Simulation summary

hybrid DFT (HSE06) predicts that hexagonal La3LiS7Si in P6_3 has a theoretical least direct gap of 2.92 eV and a theoretical band gap with spin-orbit coupling of 2.75 eV. hybrid DFT (HSE06) gives monoclinic AlGaHgLi2S5 in C2 a theoretical least direct gap of 3.14 eV. r²SCAN+rVV10 gives the (0001) facet of trigonal CaCsSiTe3 in P-31m a semilocal ionisation energy of 2.51 eV and a semilocal electron affinity of 0.31 eV. DFT (r2SCAN) gives Sc9Sb3N8 in P-3m1 a volume of 14 Å³/atom. DFT (r2SCAN) gives Ba5Ta6O18 in P4/mmm a formation energy of -3.2 eV/atom. r²SCAN+rVV10 gives CsSi3P2 in Fdd2 a density of 3.18 g/cm³, an energy above competing phases of 32 meV/atom and a cohesive energy of 4.05 eV/atom. r²SCAN+rVV10 predicts that orthorhombic AgBrFH in Cmc2_1 has a shear modulus of 5 GPa and a Young's modulus of 13 GPa. DFT (r2SCAN) gives monoclinic IrRuSb2Te2 in P2_1/c a net magnetic moment of 0.0 μB/atom. DFT (r2SCAN) predicts that BPH in P-3m1 has a density of 1.99 g/cm³, an energy above competing phases of 18 meV/atom and a cohesive energy of 4.29 eV/atom. DFT (r2SCAN) gives the (100) facet of triclinic N18Ta35W in P1 a surface energy of 3.0 J/m2. r²SCAN+rVV10 predicts that monoclinic IIn15MnSe16Te7 in Cm has a formation energy of -0.6 eV/atom. r²SCAN+rVV10 gives monoclinic N3SbZn2 in Cc a shear modulus of 68 GPa and a Young's modulus of 178 GPa.